Calculated properties

crystal  space group  case  functional  result
Ga3P2As  No. 119  -  GFN1-xTB (tight binding)  bulk modulus B0 65 GPa
LaRu2P2 (lanthanum ruthenium phosphide)  No. 139  (110) in-plane biaxial strain of +1.2%  DFT (r2SCAN)  strain component in the direction normal to (110) -0.475 %